Relaxed structures from a DFT study of Ga on Hf's site near the interface of amorphous HfO2 on amorphous In3GaZn2O8

They can include metastable forms and reference structures, such as a clean host or a free molecule. Learned potentials proposed many of the starting structures, and made any amorphous part.

A periodic cell (Ga21Hf79In60O320Zn40, charge -1), relaxed in HSE06:
520
Lattice="11 11 0 -11 11 0 0 0 26.6804" pbc="T T T"
O 7.938 12.011 0.003
O -5.807 14.404 0.066
In -9.169 9.248 0.235
In 1.705 9.305 0.245
O 4.345 5.91 0.321
O 4.357 16.705 0.339
O -7.024 11.126 0.472
O 5.003 11.102 0.566
Ga 0.801 4.151 0.74
O -7.44 8.255 0.702
O 3.458 8.367 0.716
Ga 0.845 15.06 0.738
In -1.36 1.914 0.95
O -0.575 5.526 0.887
O -0.467 16.388 0.932
Zn -6.316 12.81 0.994
In -1.349 12.803 0.98
O 0.286 7.871 1.135
Zn 5.077 12.95 1.127
O 0.491 18.801 1.12
O -4.288 9.871 1.236
O -3.97 5.373 1.408
Zn 6.964 7.501 1.44
O -3.953 16.404 1.422
Zn -4.182 7.492 1.544
O 7.507 9.687 1.453
O -2.072 18.387 1.585
In -1.241 9.382 1.804
In -1.3 20.436 1.768
O 1.908 5.176 1.907
O -10.192 10.25 1.852
O 0.756 10.275 1.906
In 1.955 11.991 1.929
O 0.578 13.585 1.917
O 0.551 2.737 1.978
In 4.854 9.585 1.961
In -6.289 9.664 1.974
Zn -5.261 15.101 1.998
O 1.955 16.046 1.952
In 3.655 6.625 2.105
Zn -3.869 11.521 2.101
In 3.682 17.523 2.091
O -2.333 7.598 2.197
Zn 7.259 11.463 2.217
In -2.145 5.332 2.36
Ga 0.704 6.533 2.404
O -1.877 11.283 2.421
In -9.286 12.034 2.43
O -4.724 13.264 2.448
In -2.118 16.268 2.353
Ga 0.741 17.436 2.382
O 9.297 11.448 2.484
O -7.57 13.213 2.55
O 3.575 13.209 2.457
O 6.444 13.334 2.524
Zn 5.974 15.192 2.478
O 5.388 7.704 2.748
O -1.882 3.27 2.771
O -5.708 7.703 2.821
O -1.883 14.177 2.771
O 3.14 10.47 2.962
O 2.086 7.445 3.237
O -7.93 10.455 3.162
Zn 3.015 3.951 3.28
O 4.63 5.083 3.31
Zn 3.017 14.864 3.296
O 2.13 18.308 3.277
O 5.81 10.766 3.524
O 4.612 16.061 3.467
O -0.49 5.91 3.646
O -5.265 10.787 3.578
O -0.497 16.956 3.649
In 1.557 9.338 3.745
In 1.539 20.175 3.739
O -0.653 9.17 3.943
Zn 4.256 11.906 3.858
Zn -6.732 11.979 3.908
Zn -3.43 13.46 3.898
O -0.694 20.13 3.879
In -0.048 3.566 4.004
Zn 7.757 13.46 3.985
In -0.033 14.374 4.01
O 0.641 1.356 4.317
O -3.141 5.64 4.26
O 0.607 12.305 4.315
O -3.08 16.66 4.251
In -1.881 7.479 4.515
In 9.926 11.147 4.528
In -1.123 11.161 4.509
In 5.787 6.559 4.593
In -1.764 18.409 4.636
In -5.3 6.622 4.698
O 1.835 4.08 4.763
O 7.279 8.123 4.822
O 1.822 15.004 4.769
O -3.035 11.733 4.926
O -3.817 8.121 4.975
O 8.005 11.703 4.954
In -4.436 9.988 5.316
In 6.623 9.952 5.3
O 3.436 12.322 5.504
O 3.816 6.923 5.636
O -7.56 12.382 5.563
O -1.228 3.696 5.666
O -3.969 14.125 5.666
O 7.046 14.107 5.698
O -1.209 14.703 5.658
O 3.785 17.91 5.725
O -9.195 9.25 5.794
O 1.842 9.332 5.79
Ga -2.916 15.666 5.847
Ga -2.948 4.684 5.869
In 2.591 5.306 6.247
In 2.567 16.258 6.24
O 4.729 9.723 6.305
In 1.491 12.098 6.253
In -9.493 12.153 6.284
O -4.702 16.541 6.328
O -4.73 5.514 6.364
O -6.305 9.728 6.37
O -1.155 7.879 6.458
Ga 3.351 8.473 6.517
O -0.402 11.027 6.522
O 10.648 11.045 6.52
O -1.135 18.92 6.538
Ga -7.676 8.475 6.566
Zn 0.23 9.148 6.919
Ga -6.776 11.426 6.948
Ga 4.229 11.409 6.906
In -3.392 12.457 6.925
Zn -5.511 14.614 6.867
Zn 5.479 14.604 6.88
In 7.595 12.435 6.959
Zn 0.272 20.164 6.989
O -3.59 10.397 7.194
O 7.418 10.366 7.196
O -5.45 12.591 7.406
O 5.538 12.575 7.399
O 3.824 4.283 7.5
O -2.24 5.293 7.489
O 1 5.513 7.502
O 3.797 15.244 7.509
O -2.22 16.301 7.467
O 0.989 16.511 7.503
In -0.454 3.981 7.676
In -0.447 14.962 7.674
O 0.822 2.261 7.938
Ga -1.884 7.046 7.885
O -8.302 11.294 7.94
O 2.714 11.286 7.915
O 0.823 13.235 7.917
Ga -1.87 18.034 7.931
O -1.941 2.3 8.075
O -1.947 13.311 8.071
Zn -4.646 6.052 8.178
Zn -4.646 17.056 8.154
O 2.841 8.088 8.25
O 2.819 19.101 8.302
In -0.729 11.564 8.56
In 10.279 11.576 8.573
O -3.483 7.565 8.721
O 7.521 7.554 8.732
O 0.444 9.737 8.825
O -4.676 15.088 8.803
O 6.309 15.074 8.818
O 0.448 20.762 8.87
Zn 1.458 6.726 8.985
Zn 1.454 17.717 8.993
In -3.99 9.663 9.067
In 7.01 9.655 9.078
O -0.633 7.019 9.253
Zn 2.117 12.914 9.348
O -0.617 18.018 9.289
Zn -5.582 12.332 9.418
Zn 5.404 12.315 9.413
Zn -8.889 12.93 9.376
In 4.301 4.462 9.543
In -8.407 9.784 9.546
In 2.582 9.768 9.508
In 4.288 15.457 9.549
O -5.994 10.402 9.578
O 5.001 10.383 9.57
In -2.997 3.356 9.746
O -1.988 10.04 9.726
O 9.012 10.036 9.735
O -3.722 12.268 9.748
O 7.272 12.252 9.724
O -0.979 4.222 9.792
O -5.744 6.412 9.833
O 5.264 6.412 9.828
In -2.994 14.355 9.752
O -0.98 15.227 9.794
O 3.967 13.445 9.89
O -7.028 13.455 9.893
O 2.656 5.647 10.245
Ga -0.528 8.787 10.23
O 2.645 16.647 10.253
Ga -0.525 19.793 10.263
O -0.593 1.187 10.527
O -0.594 12.189 10.512
O 1.294 8.021 10.681
O 2.297 11.426 10.732
O 1.299 19.03 10.717
Ga -1.217 5.897 10.753
O -8.701 11.44 10.758
Ga -1.217 16.892 10.778
In 6.994 7.043 10.978
In -4.008 7.053 10.976
In 3.778 7.166 11.133
O -4.364 9.071 11.149
In 3.762 18.175 11.128
O 1.633 2.953 11.183
O -3.007 5.262 11.153
O 6.622 9.056 11.151
In 8.499 11.575 11.248
O 1.635 13.948 11.181
O -3.007 16.255 11.17
O -1.853 7.651 11.312
In -2.492 11.573 11.255
O -1.858 18.649 11.331
O -7.434 9.14 11.537
O 3.546 9.129 11.529
Ga -5.843 10.125 11.537
Ga 5.14 10.114 11.531
In -0.404 3.018 11.588
In -0.401 14.015 11.581
O -2.499 2.698 11.764
Zn 0.738 11.37 11.834
O -2.492 13.699 11.776
Zn -10.264 11.368 11.852
In -7.446 12.91 11.928
In 3.548 12.905 11.918
O 4.037 4.054 12.116
In 2.024 4.772 12.094
O -0.136 5.228 12.147
O -0.214 9.673 12.062
O 4.033 15.055 12.106
In 2.02 15.767 12.105
O -0.223 20.674 12.089
O -5.585 11.876 12.233
O 5.408 11.865 12.218
O -0.14 16.222 12.164
O -5.606 6.746 12.542
O 5.405 6.733 12.552
In 1.315 8.316 12.756
In 1.302 19.307 12.787
Zn -2.966 4.211 12.893
Zn -2.969 15.196 12.914
O -2.941 10.693 13.035
O 8.047 10.688 13.022
O 2.592 6.587 13.142
In -1.887 8.786 13.07
In -1.894 19.783 13.09
O -0.177 1.502 13.162
O -0.18 12.497 13.154
O 2.586 17.578 13.158
Ga 4.968 5.081 13.282
Ga 4.96 16.093 13.267
O -8.377 12.004 13.572
O 2.616 12.002 13.562
O 5.197 9.839 13.661
O -5.794 9.851 13.68
O -0.305 7.487 13.838
O -4.617 15.081 13.822
O 6.383 15.094 13.79
O 1.225 3.917 13.934
O 1.216 14.913 13.94
O -0.316 18.475 13.861
Zn -5.135 8.04 13.984
Zn 5.863 8.036 13.99
O -3.274 7.732 14.089
O 7.725 7.752 14.133
Hf -4.644 11.413 14.223
Hf 6.363 11.393 14.209
Hf -0.032 5.574 14.345
Zn -7.629 10.361 14.336
Zn 3.372 10.364 14.325
O -1.801 4.578 14.397
O -1.814 15.581 14.424
Hf -0.041 16.561 14.366
O -8.762 8.762 14.628
O 2.235 8.769 14.617
Hf 1.196 2.025 14.685
Zn -1.215 11.722 14.699
Zn 9.801 11.715 14.709
Hf 1.185 13.015 14.684
O 4.313 5.3 15.014
O 4.315 16.296 15.005
O -5.791 12.922 15.12
O 5.225 12.914 15.088
Hf 3.126 7.005 15.328
Hf 3.119 17.994 15.337
O -10.497 10.939 15.399
O 0.493 10.945 15.392
O 8.085 11.433 15.396
O -2.928 11.458 15.398
Zn -2.709 6.722 15.57
Zn -2.711 17.726 15.603
O -0.55 2.429 15.658
O -6.114 7.968 15.678
O 4.892 7.972 15.689
O -0.561 13.435 15.664
O 1.485 5.9 15.777
Hf -5.189 14.898 15.799
Hf 5.83 14.895 15.763
O 1.478 16.887 15.799
O -0.988 5.952 16.223
O 5.864 10.742 16.17
O -5.132 10.765 16.199
O -8.535 13.356 16.238
O 2.463 13.371 16.223
O -7.869 10.701 16.298
O 3.124 10.708 16.288
O -0.993 16.943 16.253
Hf -1.73 3.86 16.418
O -4.046 5.451 16.378
O -3.523 13.81 16.411
O 7.498 13.807 16.373
Hf -1.746 14.858 16.446
O -4.051 16.45 16.406
Hf -9.62 9.736 16.703
Hf 1.376 9.727 16.677
Hf 4.355 12.201 16.834
Hf -6.658 12.202 16.868
O -3.355 7.941 17.058
O 7.657 7.935 17.103
O 2.444 7.82 17.205
Hf -5.189 8.926 17.205
Hf 5.826 8.933 17.213
O 2.441 18.819 17.219
Hf -3.214 11.915 17.329
Hf 7.811 11.924 17.318
O 4.673 14.38 17.326
O -0.21 8.291 17.377
O -6.362 14.394 17.363
O -0.209 19.285 17.411
O 0.172 4.127 17.571
Hf 0.656 6.418 17.603
O 0.139 15.106 17.602
Hf 0.652 17.411 17.625
O -1.525 10.69 17.677
O 9.486 10.684 17.702
Hf 2.054 3.322 17.912
Hf 2.022 14.311 17.904
O -1.725 2.095 18.217
O -2.336 4.671 18.192
O -2.355 15.662 18.232
Hf -3.906 6.017 18.345
Hf -1.957 8.809 18.346
O -5.052 12.275 18.347
O 5.962 12.261 18.295
O -1.748 13.083 18.252
O 5.325 7.39 18.447
Hf -3.91 17.019 18.374
Hf -1.941 19.809 18.395
O -5.67 7.394 18.451
O -6.492 9.894 18.537
O 4.526 9.898 18.544
O -3.776 10.024 18.52
O 7.242 10.03 18.541
O -9.697 10.698 18.482
O 1.299 10.659 18.478
O 2.208 5.2 18.697
O -7.628 12.883 18.705
O 3.379 12.884 18.666
O 2.19 16.181 18.689
O 0.91 2.174 19.137
O 0.914 13.125 19.12
Hf -0.484 0.583 19.237
Hf -0.503 11.569 19.229
O -5.021 15.803 19.338
O 6.02 15.771 19.311
Hf -0.916 3.701 19.405
Hf 5.259 13.969 19.421
Hf -0.942 14.681 19.445
O -0.282 5.921 19.474
O -2.634 7.183 19.482
Hf -7.326 8.167 19.478
Hf 3.69 8.165 19.459
Hf -5.755 13.992 19.496
O -0.289 16.897 19.508
O -2.649 18.184 19.536
O 1.573 7.756 19.767
O 1.573 18.744 19.794
O -0.977 9.487 20.01
Hf -5.109 10.71 20.03
O -0.943 20.48 20.044
Hf 5.962 10.709 20.067
Hf 2.522 11.671 20.074
Hf -8.484 11.706 20.151
O 6.843 13.361 20.483
O -4.155 13.454 20.538
Hf 1.564 5.807 20.61
Hf 1.566 16.79 20.625
O 3.674 17.515 20.638
O -1.172 1.975 20.681
O -2.272 4.506 20.702
O 3.678 6.556 20.686
O 4.534 12.015 20.709
O -1.147 12.941 20.707
O 2.751 9.735 20.775
O -8.257 9.751 20.783
O -6.468 12.048 20.761
O -2.264 15.494 20.76
O -5.909 9.027 20.929
O 5.102 9.035 20.917
O 0.48 4.062 21.014
O -10.349 11.216 21.009
O 0.657 11.188 20.996
O 0.511 14.989 21.018
Hf -1.665 6.338 21.126
O 4.338 14.649 21.126
Hf 0.733 9.087 21.191
O -6.664 14.686 21.219
Hf -1.657 17.341 21.153
Hf 0.764 20.095 21.244
O -3.652 10.663 21.342
O 7.378 10.605 21.435
O 2.332 12.903 21.712
O -8.695 12.966 21.761
O 0.143 7.009 21.864
Hf 7.517 14.442 21.948
O 0.149 17.973 21.898
O -2.953 7.597 22.041
Hf -3.506 14.486 22.039
Hf 0.297 2.201 22.077
Hf 0.356 13.143 22.06
O -2.832 18.651 22.147
Hf 4.416 16.451 22.219
O -4.557 5.152 22.343
Hf 4.42 5.472 22.27
O -4.559 16.238 22.407
O 2.281 5.633 22.524
O 2.291 16.589 22.506
Hf 3.934 9.173 22.616
Hf -2.772 9.506 22.584
Hf 4.197 13.128 22.638
Hf -7.024 9.118 22.69
Hf 8.364 9.578 22.738
O 1.985 8.597 22.838
O -0.771 9.411 22.803
Hf -6.856 13.115 22.769
O 2.054 19.502 22.855
O -0.622 20.439 22.878
O -2.124 5.402 23.054
O -6.842 11.044 23.143
O 4.299 11.049 23.131
O -2.119 16.345 23.098
O -6.08 7.283 23.226
O 6.249 13.324 23.24
O -2.059 2.65 23.251
O 4.809 7.42 23.292
O -4.822 13.352 23.295
O -2.134 13.58 23.314
O 4.053 14.995 23.606
O 0.399 0.866 23.65
O 4.053 4.059 23.717
Hf -3.784 6.569 23.745
O 0.568 11.654 23.728
O 0.472 3.357 23.803
Hf 1.407 6.883 23.776
O 0.433 14.212 23.804
Hf -3.672 17.622 23.793
Hf 1.362 17.798 23.835
O -3.774 8.654 24.131
O 7.384 8.668 24.284
O -2.477 10.873 24.262
O 8.724 10.935 24.332
Hf -1.27 4.237 24.511
O 3.213 12.805 24.54
Hf -1.273 15.152 24.55
Hf -0.549 10.273 24.692
Hf 7.592 12.694 24.679
O -7.747 12.813 24.708
O -0.028 5.958 24.85
O -6.923 9.145 24.82
Hf -3.534 12.68 24.75
Hf -0.193 21.262 24.782
O 3.739 9.259 24.86
O -0.026 16.789 24.931
O -5.237 5.678 24.954
O 5.794 5.87 24.999
O 2.835 6.346 25.043
O 6.199 11.185 24.973
O 2.878 17.253 25.003
Hf 1.18 1.948 25.203
O 0.544 8.539 25.248
Ga -7.044 11.035 25.177
O -5.021 11.263 25.213
O 0.568 19.286 25.217
Hf 4.185 11.155 25.29
Hf 1.188 12.872 25.262
O -2.551 6.301 25.439
O -9.149 10.684 25.417
O -2.935 3.518 25.464
O -3.007 14.518 25.481
O -2.549 17.294 25.494
Hf -6.433 7.337 25.592
Hf 4.534 7.465 25.589
Hf 3.878 15.303 25.576
Hf 3.831 4.42 25.666
Hf -3.8 9.796 25.938
Hf 7.434 9.914 26.055
O -0.399 3.269 26.208
Hf -0.92 7.117 26.23
O -0.142 11.534 26.206
O -0.4 14.091 26.206
O -1.548 20.207 26.245
O -0.171 0.767 26.259
O 2.155 3.563 26.297
Zn -4.227 4.673 26.31
O -1.783 9.125 26.316
O 5.301 14.14 26.343
O 2.175 14.483 26.273
Zn -4.088 15.885 26.268
Hf -0.878 18.105 26.35
O -4.725 8.003 26.41
O 6.076 8.388 26.542
O 2.386 11.341 26.501
O -3.01 11.993 26.653
